Relaxed structures from a DFT study of Ag on Zr's site in HfZrO4 (P21)

They can include metastable forms and reference structures, such as a clean host or a free molecule. Learned potentials proposed many of the starting structures, and made any amorphous part.

A periodic cell (AgHf32O128Zr31, charge -1), relaxed in r2SCAN:
192
Lattice="10.1016 -10.1551 -0.0009 -10.1016 -10.1551 0.0009 -10.097 0 -10.5312" pbc="T T T"
Hf -13.968 -15.241 -10.363
Hf -19.011 -10.203 -10.386
Hf -13.99 -10.151 -10.355
Hf -8.931 -10.126 -10.362
Hf -3.862 -10.145 -10.359
Hf -13.98 -5.062 -10.355
Hf -8.923 -5.041 -10.35
Hf -8.991 -15.213 -10.34
O -7.993 -2.016 -9.98
O -2.877 -11.97 -9.852
O -2.917 -6.923 -9.877
O -7.932 -17.046 -9.82
O -12.951 -11.94 -9.836
O -7.897 -11.921 -9.84
O -12.962 -6.87 -9.828
O -7.905 -6.87 -9.84
O -10.192 -18.968 -9.306
O -10.482 -16.357 -9.318
O -5.255 -13.955 -9.331
O -10.281 -13.872 -9.327
O -15.39 -8.893 -9.304
O -5.248 -8.883 -9.335
O -10.3 -8.848 -9.33
O -10.307 -3.775 -9.324
O -5.239 -3.817 -9.344
O -0.256 -11.387 -9.189
O -5.24 -16.496 -9.141
O -15.335 -11.452 -9.147
O -10.286 -11.369 -9.137
O -5.23 -11.415 -9.121
O -10.291 -6.316 -9.126
O -5.252 -6.341 -9.128
O -12.992 -14.54 -8.616
O -7.963 -14.5 -8.618
O -2.894 -14.516 -8.609
O -18.095 -10.073 -8.576
O -13.01 -9.432 -8.61
O -7.948 -9.431 -8.607
O -2.867 -9.444 -8.612
O -7.96 -4.386 -8.589
Ag -8.772 -17.922 -8.16
Zr -13.955 -12.712 -8.067
Zr -3.853 -12.671 -8.061
Zr -8.93 -12.641 -8.07
Zr -13.987 -7.597 -8.05
Zr -8.916 -7.577 -8.071
Zr -3.866 -7.599 -8.078
Zr -8.884 -2.444 -8.114
Zr -6.275 -15.218 -7.752
Zr -11.242 -15.246 -7.74
Zr -16.321 -10.222 -7.708
Zr -11.291 -10.116 -7.732
Zr -6.23 -10.135 -7.736
Zr -1.131 -10.075 -7.735
Zr -6.243 -5.056 -7.731
Zr -11.267 -5.024 -7.734
O -7.197 -17.099 -7.208
O -12.261 -11.959 -7.203
O -7.202 -11.974 -7.197
O -2.142 -11.948 -7.203
O -12.276 -6.881 -7.186
O -7.206 -6.911 -7.187
O -2.174 -6.914 -7.204
O -7.125 -1.992 -7.199
O -4.879 -13.957 -6.686
O -9.91 -13.901 -6.676
O -4.858 -8.879 -6.67
O -9.921 -8.847 -6.671
O 0.252 -8.79 -6.651
O -4.862 -3.812 -6.666
O -9.896 -3.749 -6.68
O -14.94 -8.875 -6.642
O -4.903 -16.49 -6.473
O -14.94 -11.426 -6.455
O -9.91 -11.377 -6.475
O -4.849 -11.413 -6.465
O 0.214 -11.361 -6.491
O -9.91 -6.308 -6.474
O -4.855 -6.34 -6.461
O 0.049 -6.206 -6.351
O -7.256 -14.491 -5.976
O -2.202 -14.457 -5.975
O 2.887 -9.458 -5.96
O -12.296 -9.397 -5.96
O -7.248 -9.403 -5.963
O -2.157 -9.405 -5.971
O -2.226 -4.285 -5.979
O -7.223 -4.383 -5.927
Hf -11.282 -12.673 -5.451
Hf -1.156 -12.653 -5.464
Hf -6.245 -17.788 -5.441
Hf -6.225 -12.685 -5.45
Hf -11.278 -7.588 -5.442
Hf -6.221 -7.6 -5.433
Hf -1.159 -7.564 -5.433
Hf -6.215 -2.556 -5.417
Hf -8.947 -15.209 -5.101
Hf -3.884 -15.219 -5.115
Hf -13.978 -10.138 -5.091
Hf -8.929 -10.132 -5.096
Hf -3.86 -10.138 -5.11
Hf 1.184 -10.115 -5.096
Hf -8.932 -5.053 -5.102
Hf -3.869 -5.063 -5.103
O -2.859 -17.015 -4.575
O -7.905 -11.942 -4.583
O -2.84 -11.933 -4.577
O 2.2 -11.949 -4.582
O -7.904 -6.867 -4.558
O -2.848 -6.851 -4.561
O 2.185 -6.879 -4.577
O -2.848 -1.78 -4.561
O -5.244 -13.947 -4.086
O -0.2 -13.931 -4.074
O -10.296 -8.858 -4.068
O -5.241 -8.872 -4.069
O -0.197 -8.858 -4.066
O 4.849 -8.874 -4.053
O -5.238 -3.805 -4.053
O -0.206 -3.781 -4.069
O -5.235 -16.491 -3.876
O -0.194 -16.476 -3.887
O -10.283 -11.399 -3.874
O -5.225 -11.406 -3.876
O -0.176 -11.394 -3.877
O 4.873 -11.412 -3.856
O -5.242 -6.337 -3.852
O -0.171 -6.326 -3.808
O -2.9 -14.514 -3.361
O -2.895 -9.431 -3.35
O -2.894 -19.579 -3.337
O -7.948 -14.511 -3.337
O 2.146 -14.513 -3.336
O -7.944 -9.444 -3.332
O 2.158 -9.441 -3.34
O -2.892 -4.357 -3.339
Zr -3.873 -17.744 -2.8
Zr -8.92 -12.671 -2.81
Zr -3.864 -12.672 -2.814
Zr 1.183 -12.664 -2.808
Zr -8.928 -7.588 -2.805
Zr -3.869 -7.59 -2.802
Zr 1.181 -7.591 -2.788
Zr -3.867 -2.521 -2.794
Zr -6.236 -15.224 -2.486
Zr -1.182 -15.195 -2.482
Zr -11.283 -10.123 -2.466
Zr -6.23 -10.141 -2.471
Zr -1.185 -10.123 -2.474
Zr 3.873 -10.136 -2.462
Zr -6.247 -5.058 -2.452
Zr -1.182 -5.054 -2.461
O -7.188 -11.987 -1.958
O -2.159 -17.032 -1.927
O -2.155 -11.969 -1.94
O 2.893 -11.983 -1.928
O -7.211 -6.912 -1.893
O -2.164 -6.898 -1.917
O 2.902 -6.915 -1.936
O -2.163 -1.812 -1.928
O -4.87 -13.954 -1.425
O 0.17 -13.932 -1.403
O -9.926 -8.86 -1.399
O -4.874 -8.867 -1.391
O 0.172 -8.864 -1.4
O 5.243 -8.874 -1.4
O -4.88 -3.796 -1.4
O 0.18 -3.791 -1.403
O 0.227 -16.474 -1.269
O -4.862 -16.489 -1.214
O -9.909 -11.409 -1.24
O -4.848 -11.412 -1.214
O 0.196 -11.397 -1.209
O 5.237 -11.41 -1.193
O -4.854 -6.333 -1.199
O 0.193 -6.324 -1.177
O -2.212 -14.466 -0.711
O 2.833 -14.498 -0.691
O -7.245 -9.424 -0.67
O -2.213 -9.408 -0.699
O 2.847 -9.399 -0.703
O 7.928 -9.418 -0.677
O 2.874 -4.385 -0.712
O -2.207 -4.328 -0.696
Hf -1.158 -17.71 -0.181
Hf -6.215 -12.725 -0.195
Hf -1.179 -12.663 -0.178
Hf 3.867 -12.69 -0.166
Hf -6.21 -7.612 -0.165
Hf -1.185 -7.593 -0.166
Hf 3.879 -7.599 -0.17
Hf -1.18 -2.518 -0.175

A periodic cell (AgHf32O128Zr31, charge +1), relaxed in r2SCAN with forces of up to 0.11 eV/Å left:
192
Lattice="10.1016 -10.1551 -0.0009 -10.1016 -10.1551 0.0009 -10.097 0 -10.5312" pbc="T T T"
Hf -13.942 -15.271 -10.364
Hf -3.867 -10.156 -10.362
Hf -8.924 -10.135 -10.365
Hf -13.982 -5.076 -10.359
Hf -8.922 -5.057 -10.356
Hf -8.989 -15.226 -10.343
Hf -13.955 -10.153 -10.344
O -2.921 -6.939 -9.875
O -7.932 -17.074 -9.803
O -12.931 -11.953 -9.841
O -2.875 -11.975 -9.841
O -7.889 -11.924 -9.834
O -12.962 -6.889 -9.824
O -7.888 -6.843 -9.826
O -7.83 -1.595 -9.765
O -5.202 -3.841 -9.351
O -10.153 -18.975 -9.319
O -10.476 -16.379 -9.316
O -5.252 -13.967 -9.327
O -10.274 -13.89 -9.329
O -15.419 -8.928 -9.274
O -10.296 -8.855 -9.336
O -5.244 -8.893 -9.334
O -10.274 -3.766 -9.316
O -0.219 -11.394 -9.211
O -5.24 -16.51 -9.141
O -15.288 -11.49 -9.141
O -10.276 -11.379 -9.137
O -5.226 -11.424 -9.117
O -5.247 -6.35 -9.121
O -10.283 -6.316 -9.124
O -17.996 -10.563 -8.852
O -12.968 -14.567 -8.618
O -7.96 -14.515 -8.621
O -2.89 -14.529 -8.612
O -13.012 -9.443 -8.603
O -7.937 -9.427 -8.616
O -2.861 -9.445 -8.619
O -7.927 -4.298 -8.623
Ag -8.761 -17.947 -8.166
Zr -13.892 -12.768 -8.063
Zr -8.924 -12.657 -8.07
Zr -3.863 -12.686 -8.059
Zr -13.981 -7.601 -8.058
Zr -8.915 -7.59 -8.067
Zr -3.875 -7.608 -8.065
Zr -8.945 -2.494 -8.006
Zr -6.277 -15.224 -7.755
Zr -11.22 -15.268 -7.733
Zr -11.273 -10.124 -7.732
Zr -6.233 -10.147 -7.736
Zr -1.165 -10.113 -7.745
Zr -11.286 -5.053 -7.733
Zr -6.242 -5.061 -7.733
Zr -16.164 -10.281 -7.64
O -7.203 -17.116 -7.215
O -12.24 -11.966 -7.199
O -7.202 -11.979 -7.186
O -2.128 -11.976 -7.209
O -12.283 -6.888 -7.183
O -7.212 -6.9 -7.183
O -2.173 -6.927 -7.204
O -7.118 -2.004 -7.17
O -4.876 -13.975 -6.682
O -9.904 -13.921 -6.673
O -9.916 -8.858 -6.674
O -4.855 -8.89 -6.663
O 0.267 -8.834 -6.697
O -9.908 -3.776 -6.663
O -4.864 -3.824 -6.668
O -14.913 -8.9 -6.624
O -4.916 -16.515 -6.471
O -14.912 -11.444 -6.457
O -9.897 -11.392 -6.472
O -4.841 -11.426 -6.46
O 0.216 -11.391 -6.484
O -9.913 -6.321 -6.472
O -4.853 -6.349 -6.462
O 0.064 -6.239 -6.358
O 2.851 -9.482 -6.104
O -7.256 -14.495 -5.974
O -2.205 -14.471 -5.971
O -12.283 -9.412 -5.956
O -7.248 -9.405 -5.963
O -2.151 -9.431 -5.975
O -2.228 -4.287 -5.985
O -7.235 -4.394 -5.933
Hf -6.251 -17.798 -5.446
Hf -11.267 -12.69 -5.449
Hf -6.22 -12.697 -5.448
Hf -1.173 -12.675 -5.442
Hf -11.277 -7.6 -5.442
Hf -6.216 -7.607 -5.435
Hf -1.16 -7.587 -5.443
Hf -6.224 -2.59 -5.404
Hf -8.944 -15.229 -5.109
Hf -3.892 -15.233 -5.115
Hf -13.952 -10.143 -5.07
Hf -8.924 -10.141 -5.098
Hf -3.869 -10.139 -5.104
Hf 1.186 -10.136 -5.091
Hf -8.932 -5.075 -5.09
Hf -3.861 -5.081 -5.101
O -2.868 -17.029 -4.575
O 2.205 -11.952 -4.575
O -2.845 -11.939 -4.581
O -7.902 -6.875 -4.553
O -2.842 -6.869 -4.561
O 2.193 -6.888 -4.583
O -7.88 -11.943 -4.548
O -2.827 -1.772 -4.55
O -5.244 -13.956 -4.075
O -0.198 -13.945 -4.069
O -10.298 -8.872 -4.08
O -5.247 -8.881 -4.06
O -0.186 -8.873 -4.083
O 4.837 -8.886 -4.066
O -5.232 -3.825 -4.051
O -0.194 -3.797 -4.067
O -5.251 -16.493 -3.873
O -0.2 -16.489 -3.887
O -10.273 -11.418 -3.875
O -5.23 -11.414 -3.858
O -0.172 -11.406 -3.883
O 4.879 -11.428 -3.864
O -5.238 -6.354 -3.852
O -0.166 -6.342 -3.809
O -2.899 -14.521 -3.366
O 2.19 -9.432 -3.388
O -2.912 -19.573 -3.333
O -7.94 -14.516 -3.337
O 2.153 -14.522 -3.338
O -7.949 -9.447 -3.325
O -2.895 -9.442 -3.349
O -2.884 -4.369 -3.341
Zr -3.893 -17.732 -2.802
Zr -8.908 -12.693 -2.82
Zr -3.837 -12.675 -2.835
Zr 1.186 -12.678 -2.802
Zr -8.92 -7.58 -2.824
Zr -3.866 -7.602 -2.799
Zr 1.187 -7.598 -2.793
Zr -3.871 -2.543 -2.796
Zr -6.244 -15.221 -2.479
Zr -1.182 -15.201 -2.482
Zr -11.324 -10.154 -2.516
Zr 3.88 -10.15 -2.462
Zr -6.24 -10.145 -2.467
Zr -1.178 -10.135 -2.48
Zr -1.176 -5.066 -2.461
Zr -6.241 -5.071 -2.447
O -2.179 -17.028 -1.92
O -2.136 -11.984 -1.948
O 2.897 -11.99 -1.928
O -7.216 -6.907 -1.881
O -2.162 -6.906 -1.917
O 2.886 -6.88 -1.915
O -2.169 -1.828 -1.925
O -7.227 -11.96 -1.841
O -9.978 -8.853 -1.454
O 0.178 -13.95 -1.403
O -4.856 -13.946 -1.416
O -4.892 -8.885 -1.371
O 0.177 -8.873 -1.415
O 5.245 -8.875 -1.404
O -4.873 -3.809 -1.395
O 0.183 -3.793 -1.396
O 0.222 -16.49 -1.271
O -9.921 -11.429 -1.255
O -4.875 -16.483 -1.211
O -4.812 -11.415 -1.221
O 0.208 -11.405 -1.213
O 5.24 -11.419 -1.195
O -4.849 -6.348 -1.2
O 0.197 -6.333 -1.179
O -2.201 -14.479 -0.714
O 2.838 -14.509 -0.688
O -7.306 -9.38 -0.678
O -2.205 -9.414 -0.703
O 2.842 -9.39 -0.722
O 7.945 -9.445 -0.673
O -2.2 -4.342 -0.686
O 2.845 -4.268 -0.693
Hf -1.188 -17.701 -0.19
Hf -6.072 -12.729 -0.217
Hf -1.157 -12.674 -0.183
Hf 3.867 -12.701 -0.163
Hf -6.206 -7.62 -0.165
Hf -1.178 -7.6 -0.172
Hf 3.879 -7.609 -0.162
Hf -1.203 -2.54 -0.169
Hf -9.069 -10.09 -0.033

A periodic cell (AgHf32O128Zr31, charge -2, atomic moments summing to 1 μB), relaxed in r2SCAN:
192
Lattice="10.1016 -10.1551 -0.0009 -10.1016 -10.1551 0.0009 -10.097 0 -10.5312" pbc="T T T"
Hf -13.96 -15.247 -10.358
Hf -19.041 -10.19 -10.365
Hf -13.996 -10.151 -10.353
Hf -3.863 -10.151 -10.359
Hf -8.928 -10.133 -10.364
Hf -13.977 -5.067 -10.355
Hf -8.917 -5.054 -10.351
Hf -8.956 -15.229 -10.339
O -7.987 -2.015 -9.966
O -7.858 -16.949 -9.883
O -2.875 -11.976 -9.855
O -2.904 -6.926 -9.871
O -12.949 -11.946 -9.837
O -7.892 -11.92 -9.841
O -12.947 -6.874 -9.826
O -7.9 -6.881 -9.84
O -0.187 -8.891 -9.352
O -10.46 -16.376 -9.31
O -5.24 -13.955 -9.344
O -10.278 -13.889 -9.326
O -15.391 -8.89 -9.301
O -10.3 -8.859 -9.326
O -5.253 -8.889 -9.336
O -10.301 -3.8 -9.328
O -5.236 -3.821 -9.342
O -0.25 -11.431 -9.171
O -5.204 -16.492 -9.131
O -15.338 -11.45 -9.143
O -10.285 -11.379 -9.137
O -5.232 -11.421 -9.12
O -10.28 -6.33 -9.126
O -5.243 -6.347 -9.128
O -12.982 -14.542 -8.612
O -7.937 -14.474 -8.619
O -2.885 -14.52 -8.607
O -18.111 -10.05 -8.566
O -2.885 -9.462 -8.607
O -13.009 -9.443 -8.609
O -7.947 -9.438 -8.607
O -7.953 -4.4 -8.59
Ag -8.768 -17.885 -8.132
Zr -13.956 -12.712 -8.069
Zr -8.926 -12.654 -8.073
Zr -3.856 -12.678 -8.063
Zr -8.912 -7.589 -8.069
Zr -3.861 -7.615 -8.075
Zr -8.885 -2.463 -8.109
Zr -13.978 -7.599 -8.045
Zr -11.231 -15.262 -7.744
Zr -6.268 -15.241 -7.735
Zr -16.338 -10.21 -7.706
Zr -11.29 -10.123 -7.732
Zr -6.232 -10.143 -7.736
Zr -1.125 -10.083 -7.733
Zr -6.233 -5.064 -7.732
Zr -11.265 -5.04 -7.737
O -7.113 -17.039 -7.158
O -12.261 -11.964 -7.201
O -7.207 -11.971 -7.19
O -2.147 -11.966 -7.2
O -12.249 -6.902 -7.194
O -7.199 -6.917 -7.192
O -2.172 -6.923 -7.205
O -7.125 -1.986 -7.202
O -4.875 -13.957 -6.679
O -9.907 -13.916 -6.677
O -9.916 -8.86 -6.671
O -4.873 -8.882 -6.671
O -9.894 -3.772 -6.682
O -4.857 -3.815 -6.668
O -14.941 -8.876 -6.64
O 0.187 -8.858 -6.587
O -4.817 -16.489 -6.461
O -14.943 -11.428 -6.459
O -9.913 -11.388 -6.472
O -4.853 -11.415 -6.464
O 0.217 -11.397 -6.49
O -9.9 -6.322 -6.475
O -4.851 -6.346 -6.464
O 0.05 -6.223 -6.343
O -7.255 -14.479 -5.963
O -2.19 -14.474 -5.972
O -12.296 -9.403 -5.961
O -7.252 -9.408 -5.963
O -2.203 -9.412 -5.973
O 2.881 -9.448 -5.957
O -2.219 -4.295 -5.978
O -7.22 -4.386 -5.935
Hf -6.227 -17.768 -5.451
Hf -11.279 -12.686 -5.452
Hf -1.16 -12.666 -5.464
Hf -6.224 -12.688 -5.445
Hf -11.273 -7.596 -5.442
Hf -6.22 -7.605 -5.433
Hf -1.157 -7.595 -5.435
Hf -6.217 -2.557 -5.42
Hf -8.94 -15.223 -5.099
Hf -3.872 -15.217 -5.107
Hf -13.982 -10.141 -5.093
Hf -8.929 -10.143 -5.096
Hf -3.871 -10.146 -5.104
Hf 1.161 -10.109 -5.107
Hf -8.929 -5.059 -5.104
Hf -3.862 -5.074 -5.104
O -2.841 -17.018 -4.565
O 2.198 -11.957 -4.586
O -7.905 -11.948 -4.578
O -2.846 -11.948 -4.575
O -7.906 -6.875 -4.573
O -2.848 -6.863 -4.558
O 2.191 -6.881 -4.566
O -2.846 -1.788 -4.566
O -5.242 -13.949 -4.077
O -0.196 -13.94 -4.077
O -10.293 -8.867 -4.071
O -5.247 -8.876 -4.065
O 4.858 -8.879 -4.052
O -5.233 -3.809 -4.059
O -0.2 -3.791 -4.069
O -0.212 -8.863 -4.031
O -5.224 -16.493 -3.872
O -0.185 -16.484 -3.888
O -10.283 -11.409 -3.871
O -5.233 -11.411 -3.864
O -0.181 -11.401 -3.879
O 4.874 -11.418 -3.86
O -5.235 -6.339 -3.861
O -0.167 -6.334 -3.804
O -2.89 -14.515 -3.35
O -2.889 -19.588 -3.347
O -7.945 -14.514 -3.331
O 2.153 -14.518 -3.346
O -7.946 -9.455 -3.335
O -2.902 -9.445 -3.341
O 2.153 -9.446 -3.344
O -2.887 -4.364 -3.341
Zr -3.863 -17.754 -2.797
Zr -8.919 -12.675 -2.805
Zr -3.864 -12.675 -2.808
Zr 1.185 -12.671 -2.812
Zr -8.918 -7.593 -2.803
Zr -3.87 -7.597 -2.802
Zr 1.185 -7.599 -2.786
Zr -3.864 -2.525 -2.798
Zr -6.232 -15.227 -2.484
Zr -1.174 -15.211 -2.477
Zr -11.285 -10.132 -2.465
Zr -6.236 -10.139 -2.457
Zr -1.185 -10.128 -2.467
Zr 3.871 -10.135 -2.472
Zr -6.241 -5.062 -2.46
Zr -1.18 -5.063 -2.462
O -7.19 -11.991 -1.95
O -2.152 -17.043 -1.926
O -2.154 -11.976 -1.934
O 2.893 -11.977 -1.934
O -7.184 -6.926 -1.944
O -2.161 -6.907 -1.917
O 2.906 -6.917 -1.932
O -2.159 -1.828 -1.929
O -4.867 -13.959 -1.42
O 0.17 -13.941 -1.412
O -9.928 -8.866 -1.412
O -4.869 -8.878 -1.392
O 0.177 -8.872 -1.388
O 5.236 -8.877 -1.402
O -4.868 -3.8 -1.408
O 0.186 -3.799 -1.404
O 0.237 -16.483 -1.268
O -4.854 -16.492 -1.211
O -9.913 -11.414 -1.228
O -4.851 -11.417 -1.207
O 0.196 -11.405 -1.207
O 5.238 -11.414 -1.198
O -4.851 -6.334 -1.199
O 0.197 -6.332 -1.177
O -2.205 -14.478 -0.708
O 2.837 -14.474 -0.717
O -7.261 -9.414 -0.664
O -2.211 -9.413 -0.694
O 2.846 -9.4 -0.706
O 7.902 -9.425 -0.705
O 2.879 -4.389 -0.708
O -2.198 -4.34 -0.695
Hf -1.144 -17.733 -0.167
Hf -6.219 -12.725 -0.188
Hf -1.173 -12.679 -0.176
Hf 3.871 -12.695 -0.172
Hf -6.224 -7.601 -0.159
Hf -1.179 -7.602 -0.165
Hf 3.885 -7.605 -0.172
Hf -1.177 -2.531 -0.171

A periodic cell (AgHf32O128Zr31, atomic moments summing to 0.9 μB), relaxed in r2SCAN with forces of up to 0.10 eV/Å left:
192
Lattice="10.1016 -10.1551 -0.0009 -10.1016 -10.1551 0.0009 -10.097 0 -10.5312" pbc="T T T"
Hf -13.965 -15.24 -10.362
Hf -19.035 -10.175 -10.433
Hf -13.967 -10.158 -10.354
Hf -3.863 -10.153 -10.36
Hf -8.924 -10.139 -10.361
Hf -13.978 -5.07 -10.359
Hf -8.923 -5.061 -10.356
Hf -8.981 -15.226 -10.344
O -2.896 -6.91 -9.864
O -7.909 -1.835 -9.872
O -7.93 -17.082 -9.821
O -2.861 -11.967 -9.838
O -12.94 -11.949 -9.835
O -7.893 -11.934 -9.836
O -12.955 -6.876 -9.828
O -7.895 -6.866 -9.831
O -10.218 -18.993 -9.318
O -10.427 -16.403 -9.274
O -5.251 -13.962 -9.329
O -10.283 -13.904 -9.329
O -15.369 -8.898 -9.304
O -10.292 -8.862 -9.331
O -5.241 -8.888 -9.332
O -10.293 -3.784 -9.326
O -5.233 -3.816 -9.34
O -0.211 -11.397 -9.171
O -5.238 -16.502 -9.144
O -15.306 -11.449 -9.125
O -10.279 -11.389 -9.133
O -5.224 -11.422 -9.121
O -10.285 -6.326 -9.122
O -5.242 -6.344 -9.128
O -7.965 -20.007 -8.604
O -12.982 -14.546 -8.613
O -7.957 -14.517 -8.619
O -2.891 -14.525 -8.61
O -12.996 -9.436 -8.608
O -7.939 -9.438 -8.608
O -2.87 -9.447 -8.611
O -7.947 -4.36 -8.6
Ag -8.787 -17.964 -8.175
Zr -13.932 -12.726 -8.062
Zr -8.924 -12.658 -8.068
Zr -3.859 -12.684 -8.059
Zr -13.975 -7.599 -8.06
Zr -8.914 -7.593 -8.067
Zr -3.867 -7.602 -8.069
Zr -8.91 -2.49 -8.074
Zr -6.27 -15.225 -7.755
Zr -11.24 -15.253 -7.732
Zr -16.248 -10.202 -7.688
Zr -11.277 -10.128 -7.73
Zr -6.228 -10.145 -7.733
Zr -1.157 -10.111 -7.734
Zr -6.236 -5.066 -7.733
Zr -11.277 -5.047 -7.731
O -7.201 -17.128 -7.224
O -12.251 -11.965 -7.194
O -7.2 -11.983 -7.194
O -2.141 -11.969 -7.2
O -12.275 -6.889 -7.181
O -7.207 -6.908 -7.183
O -2.171 -6.919 -7.198
O -7.163 -1.905 -7.191
O -4.876 -13.971 -6.683
O -9.912 -13.919 -6.676
O -9.915 -8.859 -6.668
O -4.852 -8.887 -6.667
O 0.25 -8.815 -6.678
O -9.909 -3.774 -6.672
O -4.87 -3.811 -6.67
O -14.926 -8.89 -6.642
O -4.914 -16.509 -6.472
O -14.933 -11.433 -6.452
O -9.9 -11.393 -6.47
O -4.843 -11.423 -6.462
O 0.212 -11.382 -6.479
O -9.908 -6.322 -6.469
O -4.854 -6.343 -6.46
O 0.072 -6.236 -6.363
O -7.257 -14.497 -5.977
O -2.205 -14.47 -5.971
O 2.892 -9.458 -5.971
O -12.287 -9.408 -5.956
O -7.244 -9.408 -5.964
O -2.152 -9.42 -5.969
O -2.223 -4.295 -5.978
O -7.241 -4.358 -5.948
Hf -6.248 -17.797 -5.43
Hf -11.272 -12.684 -5.446
Hf -6.222 -12.695 -5.448
Hf -1.162 -12.67 -5.448
Hf -11.274 -7.6 -5.436
Hf -6.216 -7.609 -5.433
Hf -1.158 -7.577 -5.435
Hf -6.217 -2.555 -5.423
Hf -8.943 -15.222 -5.102
Hf -3.888 -15.232 -5.111
Hf -13.96 -10.15 -5.079
Hf -8.923 -10.143 -5.095
Hf -3.859 -10.146 -5.103
Hf 1.199 -10.138 -5.092
Hf -8.928 -5.067 -5.095
Hf -3.868 -5.069 -5.101
O -2.86 -17.026 -4.575
O 2.206 -11.954 -4.571
O -7.893 -11.948 -4.572
O -2.838 -11.941 -4.572
O -7.896 -6.87 -4.555
O -2.843 -6.858 -4.561
O 2.192 -6.881 -4.576
O -2.839 -1.787 -4.555
O -5.243 -13.955 -4.079
O -0.197 -13.946 -4.071
O -10.292 -8.869 -4.065
O -5.237 -8.88 -4.066
O -0.183 -8.872 -4.08
O 4.858 -8.88 -4.057
O -5.24 -3.808 -4.058
O -0.201 -3.795 -4.068
O -5.237 -16.495 -3.868
O -0.191 -16.488 -3.881
O -10.275 -11.411 -3.867
O -5.22 -11.416 -3.867
O -0.17 -11.409 -3.871
O 4.877 -11.42 -3.856
O -5.237 -6.345 -3.853
O -0.17 -6.34 -3.813
O -2.898 -14.524 -3.36
O -2.891 -19.587 -3.331
O -7.941 -14.52 -3.338
O 2.152 -14.523 -3.338
O -7.938 -9.444 -3.336
O -2.887 -9.438 -3.35
O 2.172 -9.444 -3.346
O -2.893 -4.367 -3.337
Zr -3.875 -17.746 -2.798
Zr -8.913 -12.689 -2.811
Zr -3.858 -12.683 -2.81
Zr 1.186 -12.679 -2.8
Zr -8.922 -7.593 -2.806
Zr -3.86 -7.598 -2.805
Zr 1.187 -7.6 -2.789
Zr -3.865 -2.53 -2.794
Zr -6.236 -15.222 -2.475
Zr -1.183 -15.208 -2.481
Zr -11.287 -10.139 -2.472
Zr -6.227 -10.148 -2.473
Zr -1.178 -10.137 -2.477
Zr 3.879 -10.147 -2.458
Zr -6.242 -5.065 -2.454
Zr -1.18 -5.064 -2.463
O -2.158 -17.045 -1.928
O -7.202 -11.982 -1.926
O -2.15 -11.979 -1.936
O 2.897 -11.991 -1.925
O -7.212 -6.911 -1.885
O -2.158 -6.906 -1.916
O 2.897 -6.904 -1.923
O -2.16 -1.822 -1.921
O -4.868 -13.956 -1.416
O 0.177 -13.95 -1.402
O -9.923 -8.874 -1.407
O -4.866 -8.877 -1.391
O 0.179 -8.876 -1.407
O 5.246 -8.879 -1.4
O -4.875 -3.805 -1.399
O 0.182 -3.801 -1.401
O 0.219 -16.488 -1.256
O -4.86 -16.492 -1.206
O -9.906 -11.43 -1.227
O -4.843 -11.417 -1.204
O 0.202 -11.41 -1.205
O 5.244 -11.419 -1.192
O -4.845 -6.341 -1.204
O 0.196 -6.337 -1.18
O -2.203 -14.481 -0.712
O 2.84 -14.51 -0.687
O -7.245 -9.417 -0.691
O -2.2 -9.415 -0.7
O 2.85 -9.404 -0.704
O 7.935 -9.423 -0.673
O -2.204 -4.334 -0.695
O 2.854 -4.335 -0.701
Hf -1.168 -17.716 -0.181
Hf -6.192 -12.707 -0.182
Hf -1.171 -12.677 -0.178
Hf 3.87 -12.697 -0.165
Hf -6.192 -7.626 -0.175
Hf -1.176 -7.605 -0.167
Hf 3.882 -7.609 -0.166
Hf -1.183 -2.533 -0.171

A periodic cell (AgHf16O64Zr15, charge +1), relaxed in HSE06:
96
Lattice="-0.0046 0 10.5321 10.0993 0 5.2652 -0.0023 10.1551 5.266" pbc="T T T"
Ag 1.331 2.361 2.389
O 2.826 3.23 3.358
O 0.267 1.341 3.835
O 5.301 1.258 3.918
O 0.185 6.403 3.865
O 0.03 3.942 4.184
O 2.86 0.685 4.434
O 7.978 0.697 4.61
O 2.839 5.872 4.561
Hf 3.846 2.507 5.114
Hf 1.184 0.035 5.449
Hf 1.15 5.105 5.437
Hf 6.265 0.011 5.484
O 7.139 3.201 5.947
O 2.183 3.299 5.984
O 2.269 8.573 6.069
O 4.842 1.247 6.502
O 10.069 1.353 6.503
O 4.89 6.311 6.46
O 4.825 3.796 6.704
O 2.23 9.735 6.933
O 7.251 0.731 7.207
O 2.199 0.759 7.161
O 7.225 5.759 7.18
O 2.175 5.88 7.19
Zr 1.172 2.591 7.72
Zr 6.281 7.529 7.744
Zr 6.198 2.553 7.751
Zr 1.146 7.659 7.802
Zr 8.949 0.042 8.066
Zr 8.96 5.047 8.078
Zr 3.825 5.091 8.086
Zr 4.04 10.018 8.18
O 7.885 3.253 8.607
O 7.923 8.36 8.591
O 2.848 3.276 8.66
O 2.952 8.162 8.654
O 0.123 1.316 9.069
O 5.212 6.324 9.127
O 0.183 6.381 9.141
O 5.21 1.253 9.168
O 0.192 3.83 9.292
O 5.226 3.795 9.335
O 0.214 8.931 9.312
O 5.265 8.865 9.358
O 7.952 0.715 9.832
O 2.789 0.783 9.833
O 7.86 5.869 9.808
O 2.851 5.729 9.889
Hf 3.876 2.534 10.369
Hf 8.916 2.581 10.36
Hf 3.855 7.547 10.413
Hf 8.898 7.621 10.352
Hf 1.027 0.073 10.507
Hf 6.241 0.001 10.719
Hf 1.097 5.067 10.75
Hf 6.225 5.067 10.695
O 7.218 8.341 11.243
O 2.143 3.213 11.321
O 7.219 3.27 11.262
O 2.21 8.387 11.271
O 9.912 1.306 11.72
O 4.773 1.225 11.81
O 4.869 6.313 11.768
O 9.918 6.4 11.759
O 4.836 3.789 11.949
O 9.881 8.93 11.87
O 9.906 3.841 11.989
O 4.872 8.87 11.984
O 7.231 5.801 12.448
O 7.18 0.752 12.464
O 2.154 5.822 12.463
Zr 6.192 2.565 13.015
Zr 1.171 7.642 12.987
Zr 6.269 7.613 12.992
Zr 8.868 0.02 13.285
Zr 3.811 5.065 13.321
Zr 8.915 5.112 13.338
Zr 3.857 10.145 13.342
O 7.869 3.311 13.913
O 7.966 8.353 13.858
O 2.852 8.371 13.964
O 5.224 6.339 14.381
O 0.165 8.907 14.531
O 5.135 3.803 14.595
O 5.279 8.879 14.592
O 7.894 5.842 15.098
Hf 8.892 2.612 15.629
Hf 4.009 7.565 15.586
Hf 8.92 7.644 15.632
Hf 6.229 5.026 15.972
O 7.261 8.373 16.516
O 9.689 3.939 17.043
O 9.928 6.426 17.024
O 4.914 8.82 17.213
O 9.922 8.937 17.19
